We ran r²SCAN+rVV10 on Hg3BeSe4 (No. 215) and found that its mass density is 7.55 g cm⁻³, its energy above the lowest-energy combination of other phases is 53 meV/atom and its cohesion energy is 2.47 eV per atom.

When SrSi6N8 (No. 44) is calculated with HSE06 hybrid DFT, the phonon mean-free-path at a normalised accumulated thermal conductivity of 0.5 at 300 K (Peierls–Boltzmann equation, HSE06) is 19.6 nm, the average isotopically pure lattice thermal conductivity at 300 K (BTE, HSE06) is 13.24 W/(m K) and the relative weight of the four-phonon channel in the scattering of phonons that carry heat, from HSE06-based Boltzmann transport at 300 K is 12.3 %.